Q: What does r2SCAN give for Be in an interstitial position (Beᵢ) in LaMg₆Ga₂ (P4/mmm)?
A: The E_bind (single Be interstitial) is -1.78 eV, the relaxation volume of one Be interstitial is 16.5 Å3 and the difference in total cell magnetic moment (with minus without one interstitial Be atom) is 0.00 μB.

Task: estimate the r2SCAN result for interstitial Be in Ba2Y2O5 (C2/m) (remark: may include the filling of a band).
Answer: E_bind (single Be interstitial) -1.99 eV

Task: estimate the r2SCAN result for Be in an interstitial position (Beᵢ) in cubic magnesium germanide.
Answer: E_bind (single Be interstitial) -2.39 eV, relaxation volume of one Be interstitial 1.1 Å3 and difference in total cell magnetic moment (with minus without one interstitial Be atom) 0.00 μB

Q: What does r2SCAN give for Be in an interstitial position (Beᵢ) in Ba₄AlSi₃ (Pmm2)?
A: The E_bind (single Be interstitial) is -1.31 eV, the relaxation volume of one Be interstitial is 7.0 Å3 and the difference in total cell magnetic moment (with minus without one interstitial Be atom) is -5.13 μB.

Q: What does r2SCAN give for Be in an interstitial position (Beᵢ) in ordered Zr₀.₅Ti₀.₅N (R3̄m)?
A: The E_bind (single Be interstitial) is -3.22 eV, the relaxation volume of one Be interstitial is 8.5 Å3 and the difference in total cell magnetic moment (with minus without one interstitial Be atom) is 0.00 μB.

Q: What does r2SCAN give for interstitial Be in Co2Si (Pnma)?
A: The E_bind (single Be interstitial) is -2.01 eV, the relaxation volume of one Be interstitial is 13.1 Å3 and the difference in total cell magnetic moment (with minus without one interstitial Be atom) is 0.89 μB.

Q: What does r2SCAN give for Be in an interstitial position (Beᵢ) in Cd₅ZnO₆ (C2/m) (remark: may include the filling of a band)?
A: The E_bind (single Be interstitial) is 1.09 eV.

Task: estimate the r2SCAN result for interstitial Be in B20 CoSi (P213).
Answer: E_bind (single Be interstitial) -3.15 eV, relaxation volume of one Be interstitial 10.0 Å3 and difference in total cell magnetic moment (with minus without one interstitial Be atom) 0.00 μB

Task: estimate the r2SCAN result for Be in an interstitial position (Beᵢ) in Ni₃Si₂ (Cmcm).
Answer: E_bind (single Be interstitial) -0.36 eV, relaxation volume of one Be interstitial 5.5 Å3 and difference in total cell magnetic moment (with minus without one interstitial Be atom) 0.00 μB

Task: estimate the r2SCAN result for Be in an interstitial position (Beᵢ) in CuGe₆₄ (R3̄m) (remark: with the framework broken).
Answer: E_bind (single Be interstitial) -2.15 eV

Q: What does r2SCAN give for Be in an interstitial position (Beᵢ) in Ni₃B (trinickel boride) (Pnma) (remark: with one B atom pushed out of its site, with the framework broken)?
A: The E_bind (single Be interstitial) is -0.68 eV.

Q: What does r2SCAN give for interstitial Be in BaMg6Ge2 (P4/mmm)?
A: The E_bind (single Be interstitial) is -1.60 eV, the relaxation volume of one Be interstitial is 23.7 Å3 and the difference in total cell magnetic moment (with minus without one interstitial Be atom) is 0.00 μB.

Task: estimate the r2SCAN result for Be in an interstitial position (Beᵢ) in CrB-type yttrium monosilicide.
Answer: E_bind (single Be interstitial) -2.40 eV, relaxation volume of one Be interstitial 10.3 Å3 and difference in total cell magnetic moment (with minus without one interstitial Be atom) 0.73 μB

Q: What does r2SCAN give for Be in an interstitial position (Beᵢ) in Pd₂Pt₈Zn (C2/m)?
A: The E_bind (single Be interstitial) is 0.20 eV, the relaxation volume of one Be interstitial is 10.1 Å3 and the difference in total cell magnetic moment (with minus without one interstitial Be atom) is 0.00 μB.

Q: What does r2SCAN give for Be in an interstitial position (Beᵢ) in Hf₂AuN (P6₃/mmc)?
A: The E_bind (single Be interstitial) is 0.92 eV, the relaxation volume of one Be interstitial is 4.8 Å3 and the difference in total cell magnetic moment (with minus without one interstitial Be atom) is 0.00 μB.

Task: estimate the r2SCAN result for Be in an interstitial position (Beᵢ) in D03-ordered Fe₃Co.
Answer: E_bind (single Be interstitial) -3.07 eV, relaxation volume of one Be interstitial 11.9 Å3 and difference in total cell magnetic moment (with minus without one interstitial Be atom) -0.29 μB

Task: estimate the r2SCAN result for Be in an interstitial position (Beᵢ) in Sc₂Tc₃Si₄ (P2₁/c).
Answer: E_bind (single Be interstitial) -1.05 eV, relaxation volume of one Be interstitial 10.2 Å3 and difference in total cell magnetic moment (with minus without one interstitial Be atom) 0.00 μB

Task: estimate the r2SCAN result for Be in an interstitial position (Beᵢ) in bixbyite lutetium(III) oxide (remark: with the framework broken).
Answer: E_bind (single Be interstitial) -2.90 eV

Q: What does r2SCAN give for Be in an interstitial position (Beᵢ) in YMg₄Pd (Pmma)?
A: The E_bind (single Be interstitial) is -1.06 eV, the relaxation volume of one Be interstitial is 8.8 Å3 and the difference in total cell magnetic moment (with minus without one interstitial Be atom) is 0.00 μB.

Task: estimate the r2SCAN result for Be in an interstitial position (Beᵢ) in ThFeAsN (P4/nmm) (remark: may include the filling of a band).
Answer: E_bind (single Be interstitial) -1.62 eV

Q: What does r2SCAN give for Be in an interstitial position (Beᵢ) in Ta₆Al₇ (R3̄m)?
A: The E_bind (single Be interstitial) is -2.70 eV, the relaxation volume of one Be interstitial is 13.2 Å3 and the difference in total cell magnetic moment (with minus without one interstitial Be atom) is 0.00 μB.

Task: estimate the r2SCAN result for Be in an interstitial position (Beᵢ) in Zr₅CN₄ (R3̄m).
Answer: E_bind (single Be interstitial) -3.78 eV, relaxation volume of one Be interstitial 7.7 Å3 and difference in total cell magnetic moment (with minus without one interstitial Be atom) 0.00 μB

Task: estimate the r2SCAN result for Be in an interstitial position (Beᵢ) in CoNiSi₄ (P4/mmm).
Answer: E_bind (single Be interstitial) -1.60 eV, relaxation volume of one Be interstitial 3.1 Å3 and difference in total cell magnetic moment (with minus without one interstitial Be atom) 0.00 μB

Q: What does r2SCAN give for Be in an interstitial position (Beᵢ) in MnCo₇ (Fm3̄m)?
A: The E_bind (single Be interstitial) is -2.02 eV, the relaxation volume of one Be interstitial is 9.6 Å3 and the difference in total cell magnetic moment (with minus without one interstitial Be atom) is -0.82 μB.

Q: What does r2SCAN give for interstitial Be in V3B2 (P4/mbm) (remark: with one B atom pushed out of its site, with the framework broken)?
A: The E_bind (single Be interstitial) is -3.90 eV.

Task: estimate the r2SCAN result for Be in an interstitial position (Beᵢ) in Sr₄Zr₄O₁₁ (Pm).
Answer: E_bind (single Be interstitial) -2.77 eV, relaxation volume of one Be interstitial 6.3 Å3 and difference in total cell magnetic moment (with minus without one interstitial Be atom) 0.00 μB

Q: What does r2SCAN give for Be in an interstitial position (Beᵢ) in Ta₃W₅ (Im3̄m)?
A: The E_bind (single Be interstitial) is -3.57 eV, the relaxation volume of one Be interstitial is 11.4 Å3 and the difference in total cell magnetic moment (with minus without one interstitial Be atom) is 0.00 μB.

Q: What does r2SCAN give for interstitial Be in Ta4GaC2 (Cmcm)?
A: The E_bind (single Be interstitial) is -2.87 eV, the relaxation volume of one Be interstitial is 8.7 Å3 and the difference in total cell magnetic moment (with minus without one interstitial Be atom) is 0.00 μB.

Task: estimate the r2SCAN result for Be in an interstitial position (Beᵢ) in Co₂₈Al (I4̄3m).
Answer: E_bind (single Be interstitial) -1.32 eV, relaxation volume of one Be interstitial 8.5 Å3 and difference in total cell magnetic moment (with minus without one interstitial Be atom) -0.95 μB

Q: What does r2SCAN give for Be in an interstitial position (Beᵢ) in SrLaGa₄ (P6/mmm)?
A: The E_bind (single Be interstitial) is -1.43 eV, the relaxation volume of one Be interstitial is 7.4 Å3 and the difference in total cell magnetic moment (with minus without one interstitial Be atom) is 0.00 μB.